Computed values

When an O atom (bonded to 1 Ga and 2 Zn; 2.44 Å from the defect) at interstitial H (charge -1; as H on metal; nearest metals Zn at 1.7 Å, Zn at 1.8 Å, Zn at 1.9 Å, In at 3.3 Å and In at 3.3 Å) in amorphous multicomponent oxide with In, Ga and Zn cations in a mole ratio of 5:1:3 is calculated with HSE06 on r2SCAN geometries (remark: such values missed their lab check; a learned potential made the glass; usually not the lowest form at this charge), the NQCC C_Q for ¹⁷O is 3.66 MHz. When an O atom (bonded to 1 In, 1 Ga and 1 Zn at 1.79 to 2.15 Å) in amorphous InGaZnO4 quenched at 3 K/ps (defect-free, quenched sample 5) is calculated with r2SCAN with semicore states (remark: such values missed their lab check; a learned potential made the glass), the NQCC C_Q for ¹⁷O is 5.48 MHz. When an O atom (bonded to 2 In and 2 Zn; 2.46 Å from the defect) at an O vacancy holding one H (charge -1; as H on metal; the missing O was bonded to 2 In and 1 Zn; nearest metals In at 1.7 Å, In at 2.1 Å, Zn at 2.1 Å, In at 3.4 Å and In at 3.5 Å) in amorphous multicomponent oxide with In, Ga and Zn cations in a mole ratio of 4:2:3 is calculated with HSE06 on r2SCAN geometries (remark: such values missed their lab check; a learned potential made the glass; metals trap two of the electrons, and in HSE06 such forms are almost never as stable as charge +1), the NQCC C_Q for ¹⁷O is 3.14 MHz. When an O atom (bonded to 2 In and 2 Ga; 3.33 Å from the defect) at interstitial H (charge -1; as a hydroxyl; nearest metals Ga at 2.4 Å, Zn at 2.6 Å, Zn at 2.6 Å, In at 2.8 Å and Ga at 2.9 Å) in amorphous In-Ga-Zn oxide (In:Ga:Zn = 2:2:1) is calculated with LAK on r2SCAN geometries (remark: such values missed their lab check; a learned potential made the glass; it may ionize in a larger cell; metals trap two of the electrons, and in HSE06 such forms are almost never as stable as charge +1), the NQCC C_Q for ¹⁷O is -2.10 MHz. We ran r²SCAN on an O atom (bonded to 3 In and 1 Ga; 3.76 Å from the defect) at an O vacancy (charge 0; the missing O was bonded to 4 In; nearest metals In at 1.9 Å, In at 2.1 Å, In at 2.2 Å, In at 2.6 Å and In at 3.6 Å) in amorphous oxide of In and Ga in the atomic ratio 2:1 (remark: such values missed their lab check; a learned potential made the glass; it may ionize in a larger cell) and found that its NQCC C_Q for ¹⁷O is -2.08 MHz and its quadrupolar asymmetry parameter ηQ is 0.53. We ran HSE06 on r2SCAN geometries on an O atom (bonded to 1 In and 2 Ga; 3.58 Å from the defect) at an O vacancy holding two H (charge +2; as one H on metal and a hydroxyl; the missing O was bonded to 1 Ga and 3 Zn; nearest metals Zn at 1.8 Å, Zn at 1.9 Å, Zn at 2.1 Å, Ga at 2.4 Å and In at 3.4 Å) in amorphous multicomponent oxide with In, Ga and Zn cations in a mole ratio of 1:2:1 (remark: such values missed their lab check; a learned potential made the glass) and found that its NQCC C_Q for ¹⁷O is 5.61 MHz. When an O atom (bonded to 3 Ga at 1.88 to 1.92 Å) (the higher in coupling of 2 such) in amorphous Ga2O3 (defect-free, quenched sample 2) is calculated with r²SCAN (remark: such values missed their lab check; a learned potential made the glass), the NQCC C_Q for ¹⁷O is 5.43 MHz and the quadrupolar asymmetry parameter ηQ is 0.68. When an O atom (bonded to 1 In and 3 Zn at 1.90 to 2.13 Å) in amorphous In-Zn oxide (In:Zn = 1:3) (defect-free, quenched sample 2) is calculated with r2SCAN with semicore states (remark: such values missed their lab check; a learned potential made the glass), the NQCC C_Q for ¹⁷O is 1.76 MHz. When an O atom (bonded to 1 In and 2 Ga at 1.88 to 2.13 Å) in amorphous In-Ga-Zn oxide (In:Ga:Zn = 1:3:6) (defect-free, quenched sample 1) is calculated with LAK on r2SCAN geometries (remark: such values missed their lab check; a learned potential made the glass), the NQCC C_Q for ¹⁷O is 4.96 MHz. We ran r²SCAN on an O atom (bonded to 1 In, 1 Ga and 1 Zn at 1.84 to 2.01 Å) in amorphous multicomponent oxide with In, Ga and Zn cations in a mole ratio of 2:1:1 (defect-free, quenched sample 5) (remark: such values missed their lab check; a learned potential made the glass) and found that its NQCC C_Q for ¹⁷O is 5.73 MHz and its quadrupolar asymmetry parameter ηQ is 0.66. When an O atom (bonded to 3 In; 3.30 Å from the defect) at an O vacancy holding one H (charge -1; as H on metal; the missing O was bonded to 3 In; nearest metals In at 1.4 Å, In at 1.9 Å, In at 2.3 Å, In at 3.1 Å and In at 3.8 Å) in amorphous In2O3 is calculated with HSE06 on r2SCAN geometries (remark: such values missed their lab check; a learned potential made the glass; metals trap two of the electrons, and in HSE06 such forms are almost never as stable as charge +1), the NQCC C_Q for ¹⁷O is 5.09 MHz. We ran HSE06 on r2SCAN geometries on an O atom (bonded to 1 Ga and 2 Zn; 1.78 Å from the defect) at interstitial H (charge +1; as a hydroxyl; nearest metals Ga at 2.4 Å, Zn at 2.6 Å, In at 2.6 Å, Ga at 2.7 Å and Zn at 2.9 Å) in amorphous In-Ga-Zn oxide (In:Ga:Zn = 1:3:2) (remark: such values missed their lab check; a learned potential made the glass) and found that its NQCC C_Q for ¹⁷O is -3.64 MHz. When an O atom (bonded to 2 In and 1 Ga; 3.81 Å from the defect) at an O vacancy holding one H (charge +1; as H on metal; the missing O was bonded to 3 In; nearest metals In at 1.9 Å, In at 2.2 Å, In at 2.8 Å, In at 3.3 Å and In at 3.6 Å) in amorphous In-Ga-Zn oxide (In:Ga:Zn = 10:1:1) is calculated with LAK on r2SCAN geometries (remark: such values missed their lab check; a learned potential made the glass), the NQCC C_Q for ¹⁷O is 4.49 MHz. When an O atom (bonded to 2 In and 2 Zn at 2.06 to 2.23 Å) in amorphous multicomponent oxide with In, Ga and Zn cations in a mole ratio of 2:1:2 (defect-free, quenched sample 3) is calculated with LAK on r2SCAN geometries (remark: such values missed their lab check; a learned potential made the glass), the NQCC C_Q for ¹⁷O is 2.45 MHz. We ran LAK on r2SCAN geometries on an O atom (bonded to 2 In, 1 Ga and 1 Zn; to 2 In and 1 Ga without the defect; 3.66 Å from the defect) at an O vacancy holding one H (charge -1; as H on metal; the missing O was bonded to 2 In and 2 Zn; nearest metals Zn at 1.9 Å, In at 1.9 Å, Zn at 2.3 Å, In at 2.6 Å and Zn at 3.7 Å) in amorphous In-Ga-Zn oxide (In:Ga:Zn = 2:1:3) (remark: such values missed their lab check; a learned potential made the glass; it may ionize in a larger cell; metals trap two of the electrons, and in HSE06 such forms are almost never as stable as charge +1) and found that its NQCC C_Q for ¹⁷O is -2.61 MHz. We ran r²SCAN on an O atom (bonded to 2 In and 1 Zn; 3.27 Å from the defect) at an O vacancy (charge +2; the missing O was bonded to 3 In; nearest metals In at 2.1 Å, In at 2.6 Å, In at 3.4 Å, In at 3.5 Å and In at 3.5 Å) in amorphous In-Zn oxide (In:Zn = 2:1) (remark: such values missed their lab check; a learned potential made the glass) and found that its NQCC C_Q for ¹⁷O is 5.02 MHz and its quadrupolar asymmetry parameter ηQ is 0.56. We ran r²SCAN on an O atom (bonded to 1 In, 1 Ga and 2 Zn; 3.65 Å from the defect) at an O vacancy (charge +2; the missing O was bonded to 1 In and 3 Zn; nearest metals Zn at 2.4 Å, Zn at 2.4 Å, Zn at 2.4 Å, In at 2.6 Å and Zn at 3.1 Å) in amorphous multicomponent oxide with In, Ga and Zn cations in a mole ratio of 1:1:4 (remark: such values missed their lab check; a learned potential made the glass; includes a lasting rearrangement of the glass) and found that its NQCC C_Q for ¹⁷O is -1.23 MHz and its quadrupolar asymmetry parameter ηQ is 0.82. When an O atom (bonded to 4 In; 3.78 Å from the defect) at interstitial H (charge -1; as a hydroxyl; nearest metals Zn at 2.5 Å, In at 2.6 Å, In at 2.8 Å, In at 2.9 Å and In at 2.9 Å) in amorphous oxide of In and Zn in the atomic ratio 5:1 is calculated with LAK on r2SCAN geometries (remark: such values missed their lab check; a learned potential made the glass; it may ionize in a larger cell; metals trap two of the electrons, and in HSE06 such forms are almost never as stable as charge +1; includes a lasting rearrangement of the glass), the NQCC C_Q for ¹⁷O is 2.80 MHz. We ran LAK on r2SCAN geometries on an O atom (bonded to 3 Ga at 1.85 to 1.90 Å) (the lower in coupling of 2 such) in amorphous multicomponent oxide with In, Ga and Zn cations in a mole ratio of 2:3:1 (defect-free, quenched sample 1) (remark: such values missed their lab check; a learned potential made the glass) and found that its NQCC C_Q for ¹⁷O is 4.96 MHz. When an O atom (bonded to 4 Zn; 3.27 Å from the defect) at an O vacancy (charge 0; the missing O was bonded to 4 Zn; nearest metals Zn at 1.7 Å, Zn at 1.9 Å, Zn at 2.1 Å, Zn at 2.8 Å and Zn at 2.9 Å) in amorphous oxide of In and Zn in the atomic ratio 1:5 is calculated with LAK on r2SCAN geometries (remark: such values missed their lab check; a learned potential made the glass; it may ionize in a larger cell), the NQCC C_Q for ¹⁷O is 1.72 MHz. We ran r²SCAN on an O atom (bonded to 4 In and 1 Ga; to 3 In and 1 Ga without the defect; 2.93 Å from the defect) at interstitial H (charge -1; as H on metal; nearest metals In at 1.8 Å, Ga at 1.8 Å, In at 3.1 Å, Ga at 3.1 Å and In at 3.4 Å) in amorphous multicomponent oxide with In, Ga and Zn cations in a mole ratio of 3:1:1 (remark: such values missed their lab check; a learned potential made the glass; usually not the lowest form at this charge) and found that its NQCC C_Q for ¹⁷O is 0.78 MHz and its quadrupolar asymmetry parameter ηQ is 0.73.